When an O atom (bonded to 1 Si at 1.59 Å and 1 Ga at 1.76 Å with an angle of 131°; 1.1 Å into the amorphous SiO2 from the interface) in a stack of β-phase Ga$_2$O$_3$(010) with an amorphous SiO$_2$ overlayer is calculated with r2SCAN ΔSCF on HSE06 geometries (remark: atoms' shifts narrowly missed their lab check; one small model of the interface; includes this model's interface dipole), the O 1s photoemission peak shift on the binding-energy scale, measured from the mean position inside the β-Ga$_2$O$_3$ is 0.08 eV.
When the gas-phase ion-pair formation e⁻ + SiMe2(OH) → SiMe2⁺ + OH⁻ + e⁻ is calculated with r2SCAN-D4//ωB97X-D3(BJ) (remark: not checked against measurements), the thermochemical threshold E$_{th}$(0 K) is 10.37 eV.
When the dissociation of adsorbed HCOOH into adsorbed HCOO and H on Ru(0001) with 1.3 preadsorbed ethylbenzene molecules per nm² (1.59 nm² cell, PhEt: ethylbenzene) is calculated with harmonic transition-state theory on rev-vdW-DF2 (remark: this method missed its lab check on clean surfaces' barriers), the log10 of the forward rate constant in s⁻¹ at 200 °C is 12.3, the log10 of the forward rate constant in s⁻¹ at 300 °C is 12.4, the log10 of the forward rate constant in s⁻¹ at 400 °C is 12.5 and the log10(k$_{rev}$/s⁻¹) at 300 °C, per site at unit coverages is 1.6.
We ran r2SCAN+rVV10 on In(EtCp) adsorbed on hydroxylated α-Al2O3(0001), with 15.3 bridging OH per nm² (molecular adsorption, coverage 0.73 nm⁻²) and found that its shortest adsorbate-surface In(ads)···O(surf) contact (non-bonded) is 2.79 Å and its largest Δr(In–C) upon adsorption is 0.116 Å.